1. CsRb3P2O7 [C2/m]: HSE06 computed minimum direct band gap 6.29 eV, bandgap calculated with spin–orbit coupling (SOC) 6.25 eV
2. tetragonal CuNiS₂ [P4̄m2, no. 115]: HSE06 computed minimum direct band gap 0.42 eV
3. monoclinic Ag₃Cl₈Mg [C2/m, no. 12]: HSE06 computed minimum direct band gap 1.05 eV
4. orthorhombic Br₂I₂PdRb₂ [Pmm2, no. 25]: HSE06 computed minimum direct band gap 2.17 eV, bandgap calculated with spin–orbit coupling (SOC) 1.82 eV, computed lowest direct energy gap with spin–orbit effects 2.06 eV